Simulation summary

Calculations on ordered Hf0.75Zr0.25S2 in R-3m with r2SCAN+D3(BJ) yield a theoretical E_g (direct) of 1.253 eV.
With HSE12, we obtain for BaTeI in Immm a theoretical E_g (direct) of 2.251 eV.
With HSE06+D3(BJ), we obtain for a two-dimensional crystal of HfPt4S2Se8 in Cm (1-layer slab) a theoretical E_g (direct) of 1.616 eV.
With HSE06, we obtain for a sheet of Pd2SeS3 in Pc (2 layers) a theoretical E_g (direct) of 1.959 eV.
With HISS+SOC, we obtain for ordered In0.5Ga0.5P(11-20) surface in R-3m (4.0 Å slab) a theoretical E_g (direct) of 1.554 eV. When bulk In0.5Ga0.5P (alloy, F-43m) is measured, the band gap is 1.98 eV.
With HISS, we obtain for SScSe in P-1 a theoretical E_g (direct) of 2.476 eV.
Calculations on a slab model of the (010) surface of BaMgF4 (barium magnesium fluoride) (t ≈ 7 Å, outermost F atoms replaced with Cl) with r²SCAN yield a theoretical E_g (direct) of 3.510 eV.
With r²SCAN, we obtain for ordered Sc2S2.5Se0.5 in C2/m a theoretical E_g (direct) of 0.441 eV.